First-principles data

Within DFT (LDA), AgNb [P4/nmm] is found to have a volume of 16.6 Å³/atom.